* NH2/OH/NH-terminated amorphous Si2N2O (1.7, 3.4 and 3.4 groups/nm², respectively), reaction O-H* + RuO4 → O-RuO3(OH)*, 1.18 nm² cell: rev-vdW-DF2//r2SCAN+rVV10 (remark: not checked against measurements; its edge-sharing tetrahedra may be unusually reactive; one patch of a glass that a learned potential made; the slab has a lower form) reaction energy (from the separated reactants to the adsorbed products) 0.24 eV
* Zn_Li defect at the (11-20) 180° domain wall in R3c LiNbO3, the Y wall, charge +1, defect at (0.25, 0.25, 0.25) of the non-polar parent's rhombohedral cell, one defect per 82 Å² of wall: HSE06 on r2SCAN+rVV10 geometries (remark: not checked against measurements) barrier for the same area of wall without the defect 0.219 eV
* clean GaAs(110) surface, reaction P (adatom) + As (top layer) → P (top layer) + As (adatom) (an adatom's exchange into the top layer), 1.35 nm² cell: HSE06-D3(BJ)//r2SCAN+rVV10 (remark: not checked against measurements; a lower path may exist) activation barrier 0.63 eV, reverse barrier 0.68 eV
* single Bi atom on bicrystalline freestanding monolayer h-BN, 21.8° tilt boundary, 5-7 ring structure with B-B bonds, where it lands from above: r2SCAN+rVV10 Bader charge of Bi 0.09 e, Hirshfeld moment of Bi 2.55 μB, net spin moment 3 μB, shortest Bi-B distance 3.05 Å
* 4H-SiC(0001) surface with one OH group bonded to each topmost Si, tetrakis(dimethylamido)hafnium adsorbed, 0.98 nm² cell, gas at 10 Pa: transition-state theory on ωB97M-V//r2SCAN+rVV10 (remark: not checked against measurements; on the hexagonally stacked one of this polytype's two terraces) log10 of the equilibrium fractional coverage by the intact molecule, ignoring reactions (250 °C) -9.9
* MoCl5* on B-precovered Mo(110), 23.2 B nm⁻², 1.12 nm² cell: r2SCAN+rVV10//rev-vdW-DF2 (remark: the same calculation in rev-vdW-DF2 missed its lab check on clean surfaces) adsorption energy (negative if bound) -1.55 eV
* the gas-phase dissociative electron attachment e⁻ + CF2 → CF⁻ + F: CCSD(T)//ωB97X-D3(BJ) (remark: not checked against measurements) thermochemical threshold energy at 0 K 4.86 eV
* amorphous In-Ga-Zn-O (In:Ga:Zn = 4:1:1), In atom (bonded to 5 O at 2.07 to 2.17 Å), defect-free, quenched sample 4: r2SCAN with semicore states (remark: such values missed their lab check, which had only other elements; a learned potential made the glass) quadrupole coupling C_Q of ¹¹⁵In -219 MHz
* a-SiCN:H with 39 at.% H (modeled as Si36N22C28H54), one H2O molecule, at one cell's bottleneck, centred 2.03 Å from the nearest atom of the undisturbed glass, closest contact H to H 1.46 Å, at the transition state: r2SCAN+rVV10 (remark: the glass is a bond-switching model; for the intact gas, which may also react with the glass) harmonic wavenumber of the guest with the glass held still (7th highest mode) 210 cm-1, harmonic wavenumber of the guest with the glass held still (8th highest mode) 150 cm-1
* a-Si3N4 with 4.3 NH2/nm² and 4.3 NH/nm², reaction [C7H5O2]* + HfCl4 → Cl* + [C7H5O2]HfCl3 at a full inhibitor layer of benzoic acid (bound by PhCOOH + NH2* → C7H5O2* + NH3; 4.3 per nm²), less one molecule per cell,, 1.16 nm² cell: rev-vdW-DF2//r2SCAN+rVV10 (remark: not checked against measurements; its edge-sharing tetrahedra may be unusually reactive; one patch of a glass that a learned potential made; the slab has a lower form) transition-state energy (relative to the separated reactants) 1.41 eV, activation barrier (from the adsorbed state) 1.92 eV, reaction energy (from the separated reactants to the adsorbed products) 0.22 eV, reaction energy (from the separated reactants to the separated products) 0.27 eV
* Si dangling bond (backed by two Si and one O) with added F near the interface of La-doped HfO2/SiO2 on Si(001), 0.5 Å into the Si from interface 1, the upper (001) face of Si against SiO2: HISS (remark: one site in one model; the site was built around H, so may be tight; a lower structure may be missing; not checked against measurements) binding energy (positive if bound) relative to a free F atom (charge 0 before and after) 6.29 eV, binding energy (positive if bound) relative to a free F atom (Fermi level at the VBM of Si) 5.96 eV, binding energy (positive if bound) relative to a free F atom (Fermi level at mid-gap of Si) 6.29 eV, binding energy (positive if bound) relative to a free F atom (Fermi level at the CBM of Si) 6.29 eV
* short-circuited Al(111)/wurtzite Al0.67Sc0.33N(0001)/Al(111) capacitor, 8 cation planes thick, ordered alloy with zigzag chains of the rarer cation, fcc Al strained to fit the film, abrupt single-domain model, with 1/3 N removed and 1/3 O added for each outermost cation at its top interface, at the top electrode: PBEsol with a finer k-mesh on r2SCAN+rVV10 geometries (remark: the same calculation in r2SCAN+rVV10 missed its lab check; an electrode reconstructed; a band edge may be pinned at the Fermi level; includes any change in the interface's bonding) change in the electron barrier on polarization switching (pointing away from the electrode minus toward it) 0.36 eV
* adatom of aluminum on Al3Sc(111) (AuCu3 structure type) with both Al and Sc in the top layer, ideal cut: PBEsol (remark: the same calculation in r2SCAN missed its lab check on pure metals' adatoms) migration barrier 0.81 eV, activation energy of diffusion, formation plus migration (stoichiometric crystal at 300 °C) 1.26 eV
* adsorption structure of H2O on bare, non-hydroxylated β-Mo2N(001), coverage 0.69 per nm², intact: rev-vdW-DF2 (remark: the same calculation in r2SCAN+rVV10 missed its lab check; the surface is metastable, as it has a lower form) adsorption energy (negative if bound) -0.78 eV
* Si DB (Si_3 back-bonded) near SiO2/Si0.75Ge0.25(001), with Si0.75Ge0.25 strained to Si, 0.8 Å into the Si0.75Ge0.25 from interface 2, total charge +1, reaction: Si-H + H on an anion → bare Si + H2: r²SCAN (remark: one path at one site in one model; the H2 is bound to the site; the same calculation in HSE06 missed its lab check) reverse barrier 0.23 eV
* monoclinic HfO2, Au substitutional on Hf, charge -2, spin 1/2, about C1 symmetry, nucleus: Hf with 7 O at 2.05 to 2.29 Å, 3.04 Å from the atom with the most spin: DD-PBE0 on HSE06 geometries net spin on the atom (in its Voronoi cell) -0.001 electrons